crystal  space group  functional  result
MgMn2(PO4)2  Amm2  r²SCAN+U  volume 11 Å³/atom
Sr2NI  P63/mmc  r²SCAN+rVV10 shifted to the HSE06 gap  onset of direct absorption at 1 per μm 3.00 eV; calculated onset above band gap 0.18 eV; onset of direct absorption at 10 per μm 3.47 eV; direct absorption at 589 nm 0.00 per μm; efficiency of an ideal solar cell 0.5 μm thick by direct absorption 4.3 %